Calculated properties

Calculations on polar o-ZrO2 with 6.25% of the cations replaced by Si (zero external stress, one Zr30Si2O64 SQS supercell, one domain, index 1 for the long axis and 3 for the polar axis, pointing along P relative to fluorite) with DFT-HSE06 (remark: not checked against measurements; the polar phase is strongly distorted) yield a piezoelectric tensor element e33 of -1.73 C/m2, a piezoelectric tensor element e31 of -2.32 C/m2, a piezoelectric tensor element e32 of -1.71 C/m2, a piezoelectric tensor element e15 of -0.44 C/m2 and a piezoelectric tensor element e24 of 0.59 C/m2.